Calculated properties

Compound & Space group & System & Method & Unit-cell parameter a [Å] & Unit-cell edge length b [Å] & Lattice constant c [Å] & Theoretical density [g/cc] & Mean nearest-neighbor separation [Å] & Minimum first-shell distance around Pt [Å] \\
\hline
Ni3Co4Pt & Pmm2, no. 25 & (010) in-plane biaxial strain of +1% & DFT-PBEsol & 2.550 & 3.463 & 10.13 & 11.27 & 2.436 & 2.550 \\